{"formula": "gaseous (allyl)(cyclopentadienyl)palladium (PdCp(allyl))", "case": "C atom (bonded to H, 2 C and Pd; C-C 1.40 to 1.44 Å, C-Pd 2.41 Å; one of 5 alike), isolated molecule", "xc": "RPBE ΔSCF on r2SCAN+rVV10 geometries", "remark": "its lab check passed, but lacked some of these elements", "core-level C 1s binding energy (from the vacuum level, calibrated to one measured line) [eV]": 289.61, "core-level C 1s binding-energy shift (relative to C bonded to 4 H in gaseous CH4) [eV]": -1.23}
{"formula": "Si₀.₅Ge₀.₅(100) with all dimers as OH–Si–Ge–H, alternating in orientation along the row", "case": "In atom (in C2H6In; bonded to 2 C, and to O and Ge of the surface) of reacted InMe3 (split into C2H6In (on Ge and O) and CH3 (on Si)), coverage 0.82 per nm²", "xc": "r2SCAN+rVV10", "remark": "one random arrangement of the alloy; other products may be lower", "shortest bond length In-C [Å]": 2.17, "longest bond length In-C [Å]": 2.18, "bond length In-O (to the surface) [Å]": 2.43, "bond length In-Ge (to the surface) [Å]": 2.67, "height above the adsorbate-free surface's top heavy atom [Å]": 1.0}
{"formula": "substrate-free ZrO₂ film with a thickness of 2 cation layers, cut parallel to the (001) plane of the polar Pca21 crystal", "case": "polar axis c, 1×2 cell, with 1 × (O²⁻ added on the positive face and O²⁻ taken off on the negative face) per 53 Å² cell, faces named by its polarization as cut", "xc": "r2SCAN+rVV10", "remark": "not checked against measurements; the film left that phase as it relaxed, and what it became depends on the search", "excess stress per face along the cell's 5.06 Å edge (positive if tensile) [N/m]": -1.10, "excess stress per face perpendicular to the cell's 5.06 Å edge (positive if tensile) [N/m]": 0.56, "magnitude of the shear excess stress per face along the cell's 5.06 Å edge [N/m]": 0.62}
{"formula": "amorphous SiO₂ with a surface OH density of 4.1 nm⁻²", "case": "etch step (*O)2SiF2 + H2(g) → (*O)SiHF2 + *OH (H2 breaking the Si-O back bond; once the site has reacted with 1 HF), at the Si that starts bonded to F at 1.57, F at 1.58, O at 1.60 and O at 1.61 Å, whose 1.61 Å bond breaks, 1.45 nm² cell", "xc": "HSE06-D3(BJ)//r2SCAN+rVV10 with a CCSD(T) cluster correction", "remark": "not checked against measurements; one patch of a glass that a learned potential made; one site of one small amorphous model; the surface is metastable, as it has a lower form", "adsorption energy before reaction (negative if bound) [eV]": -0.05, "reaction energy (from the separated reactants to the product) [eV]": 0.81}
{"formula": "InN", "case": "point defect Cu_{In}", "xc": "DFT-r2SCAN", "remark": "the spin is unsure", "unpaired electrons (charge +2)": 0.0, "unpaired electrons (charge +1)": 3, "unpaired electrons (charge 0)": 2, "local moment on the Cu atom (charge +1, in its PAW sphere) [μB]": 0.80, "local moment on the Cu atom (charge 0, in its PAW sphere) [μB]": 0.73}
{"formula": "Si", "case": "Pt_{Si}–Hᵢ, charge -1, C1 but nearly Cs symmetry, local vibrational mode: the 3rd highest of 3, a bend or wag of H across its bond to Pt", "xc": "HSE06 at r2SCAN's lattice", "remark": "the ground state's spin is unsure", "harmonic wavenumber (64-site cell, one k-point) [cm-1]": 603}
{"formula": "wurtzite BeO", "sg": "P63mc", "case": "interstitial Cl, in the lowest form on its migration path", "xc": "DFT-HSE06", "remark": "a rival form or path lies close; not checked against measurements", "lowest principal value of the elastic dipole (positive if it expands the crystal) (charge -1, Fermi level at the valence band top) [eV]": 34.2, "middle principal value of the elastic dipole (positive if it expands the crystal) (charge -1, Fermi level at the valence band top) [eV]": 36.3, "highest principal value of the elastic dipole (positive if it expands the crystal) (charge -1, Fermi level at the valence band top) [eV]": 47.1}
{"formula": "aqueous cleavage of the Si-N bond of SiF3-N(SiH3)2 (a cluster model of silicon nitride) by HO2⁻ (keeping its O-O bond)", "case": "3 further explicit waters, etchant at 1 mol/L, associative path", "xc": "ωB97M-V/SMD//B3LYP-D4", "remark": "this method missed its lab check; ωB97M-V's Si-N barriers are far below those from measured etch rates", "gas-phase electronic part of the Gibbs energy barrier at 25 °C [kJ/mol]": 167.2, "continuum solvation part of the Gibbs energy barrier at 25 °C [kJ/mol]": -82.3, "zero-point part of the Gibbs energy barrier at 25 °C [kJ/mol]": -13.8, "thermal enthalpy part of the Gibbs energy barrier at 25 °C [kJ/mol]": -6.0, "entropic (-TΔS) part of the Gibbs energy barrier at 25 °C [kJ/mol]": 14.0}
{"formula": "amorphous InGaZnO₄ quenched at 270 K/ps", "case": "O atom (bonded to 2 In and 1 Ga; 2.52 Å from the defect) at an O vacancy holding two H (charge 0; as two H on metals; the missing O was bonded to 2 In and 2 Ga; nearest metals Ga at 1.8 Å, In at 2.1 Å, Ga at 2.4 Å, In at 2.5 Å and In at 3.6 Å)", "xc": "HSE06 on r2SCAN geometries", "remark": "such values missed their lab check; a learned potential made the glass", "quadrupole coupling C_Q of ¹⁷O [MHz]": 4.85}
{"formula": "TiSi2", "sg": "Fddd", "case": "Si vacancy, with a the shortest axis and c the longest", "xc": "DFT-PBEsol", "remark": "the same calculation in r2SCAN missed its lab check on diffusion in compounds", "effective formation energy (stoichiometric crystal at 300 °C) [eV]": 2.73}
{"formula": "tetragonal (P42/nmc) ZrO2 with Mg on 3.12% of the cation sites and compensating vacancies on 1.56% of the O sites", "case": "clamped to the polar phase's (111) plane at +1% biaxial strain, in its own lowest orientation, one quasi-random Zr31MgO63 cell", "xc": "r2SCAN+rVV10", "mean Born effective charge of Mg [e]": 2.28, "mean Born effective charge of Zr [e]": 5.39, "mean Born effective charge of O [e]": -2.69}
{"formula": "amorphous indium gallium oxide with an atomic In:Ga ratio of 1:1", "case": "O atom (bonded to 2 In and 1 Ga at 1.85 to 2.16 Å), defect-free, quenched sample 4", "xc": "LAK on r2SCAN geometries", "remark": "such values missed their lab check; a learned potential made the glass", "quadrupole coupling C_Q of ¹⁷O [MHz]": 4.68}